r²SCAN run on C2La2N4O(20-1) in No. 15, La termination above N finished: directionally averaged tensile surface stress = 0.5 N/m
r2SCAN+rVV10 run on SSb4Y5(100) in No. 87, half a layer of YS termination above YSb finished: change in distance of the outermost Y atoms from the slab midplane on relaxation = -0.26 Å, change in distance of the outermost S atoms from the slab midplane on relaxation = -0.17 Å
r²SCAN run on PdAu2F8 in P21/c, (010) surface, ending in F over Au, from the bulk band edges finished: conduction band minimum below the vacuum level = 7.22 eV
r2SCAN with HSE06 band edges run on SrSn(PO4)2 in C2/c, interstitial Sn, in the growth that favours it most (remark: further charges may be stable) finished: formation energy (EF = Eg/2) = 1.81 eV
r²SCAN run on Bi4FeS7 in C2/m, (010) surface, ending in Bi4FeS7 over Bi4FeS7, from the bulk band edges finished: conduction band minimum below the vacuum level = 4.15 eV
r2SCAN with HSE06 band edges run on wurtzite-stannite Cu2GeS4Zn, germanium vacancy, in the growth regime where the defect forms most readily finished: formation energy E_f of the defect with charge +2 for a Fermi level at the top of the valence band = 3.42 eV, formation energy E_f of the defect with charge +1 for a Fermi level at the top of the valence band = 3.59 eV, formation energy E_f of the defect with charge -1 for a Fermi level at the top of the valence band = 5.22 eV, formation energy E_f of the defect with charge -2 for a Fermi level at the top of the valence band = 5.30 eV, formation energy E_f of the defect with charge -3 for a Fermi level at the top of the valence band = 7.02 eV, formation energy E_f of the defect with charge -4 for a Fermi level at the top of the valence band = 9.20 eV
r2SCAN+rVV10 with HSE06 band edges run on ordered W0.875Mo0.125Se2 in No. 187, niobium incorporated on the tungsten sublattice, Wyckoff position 3k (0.83, 0.17, 0.5), at the defect's most favourable chemical potential limit finished: formation energy (EF = Eg/2) = -0.33 eV
HSE06 run on monoclinic HfO2 in No. 14, fluorine interstitial adjacent to silicon incorporated on the hafnium sublattice (remark: Si_Hf–F_i(+2) can rearrange into a lower defect; Si_Hf–F_i can rearrange into a lower defect; the host may rearrange around Si_Hf–F_i(+2); another spin is within 0.1 eV) finished: μ_spin(q = +2) = 1 μ_B